Simulation summary

With r2SCAN+rVV10, we obtain for Ge5Te3 (R-3m) a V/N of 27.2 Å³ per atom.
Calculations on InSnSiSb (R3m, no. 160) with r2SCAN+rVV10 yield a V/N of 30.7 Å³ per atom.
With r2SCAN, we obtain for LaHf4Mo2 intermetallic (Pm, no. 6) a V/N of 22.6 Å³ per atom.
Calculations on Ga(CO3)F (P21/c, no. 14) with r2SCAN+rVV10 yield a V/N of 9.7 Å³ per atom.